Computed values

According to Meep, on r2SCAN+rVV10, CsHg3Bi (space group I4mm) has a contrast for dense lines and spaces on the mask of 95.0 % and a best focus (BF) difference between two pitches on the photomask of 15.7 nm.
At the r2SCAN level, the (100) surface plane of Fe13Si2 (space group P-1) shows a specific surface energy of 2.40 J/m^2.
According to HSE06, LiZn2InTe4 (space group I-42m) has a calculated smallest direct gap of 2.26 eV.
According to r2SCAN, SrCoSi (space group P4/nmm) has a ρ_calc of 4.23 g/cm³, a signed distance to the hull of all other phases (positive above) of -15 meV/atom, a cohesive energy of 4.14 eV per atom and a density of states at the Fermi level of 0.48 per eV per atom.
At the r2SCAN level, Ca2GeO4 (space group Imma) shows a phonon thermal conductivity κph in the direction where it is highest, from the Boltzmann equation with r2SCAN at 300 K of 9.11 W/(m K) and a r2SCAN isotope effect P = (κ_pure − κ_nat)/κ_nat on the lattice thermal conductivity at 300 K of 0.86 %.
According to r2SCAN, Mn2Ge (space group Fmmm) has a maximum atomic magnetic moment μ_max of 3.53 Bohr magnetons, a magnetization of 0.00 T, an absolute spin polarisation at the Fermi level of 0.00 % and an energetic preference for ferromagnetism over the lowest-lying alternative ordering of -65 meV per magnetic atom.
At the r2SCAN level, Ca2Er3Te6 (space group C2/m) shows a lowest principal value of ρe-ph at 300 K from the r2SCAN functional of 32.96 μΩ cm.
At the r2SCAN level, CaTa2Al4 (space group I4/mmm) shows a calculated Eg of 0.00 eV.